We ran PET-OMat-S (machine-learned potential) on the V_{Nb}× defect in HfNbCN [No. 160] (28 atoms per supercell, pure elements as reference) and found that its energy of formation is 3.08 eV.
We ran PET-OMat-S (machine-learned potential) on the V_{Zn}× defect (next to 1 S and 3 Se) in Zn3SSeTe [No. 156] (36 atoms per supercell, pure elements as reference) and found that its energy of formation is 2.75 eV.
When the H_{i}× defect in MoN [No. 194] (Mo-rich limit, 32-atom supercell) is calculated with PBE, the energy of formation is 1.76 eV.
We ran LDA on the V_{Hf}× defect (next to 6 Se) in HfSeTe [No. 156] (36 atoms per supercell, pure elements as reference) (remark: doubtful: it includes the strain energy of another functional's geometry) and found that its energy of formation is 6.61 eV.
We ran PBE on a neutral Al vacancy (site 2 of 3) in ScAl5N6 [R3] (24-atom cell, from the pure elements) and found that its energy of formation is 8.69 eV.
We ran PBE+D3(BJ) on the N_{i}× defect in pilsenite (Bi4Te3) (Te-rich limit, 28-atom supercell) and found that its energy of formation is 2.53 eV.
We ran PBE+D3(BJ) on a neutral S-on-W antisite in WTaS3Se [P3m1] (24-atom cell, from the pure elements) and found that its energy of formation is 5.29 eV.
When a neutral O interstitial in HfTiTe4 [P-3m1] (24-atom cell, from the pure elements) is calculated with r2SCAN+rVV10, the energy of formation is -2.39 eV.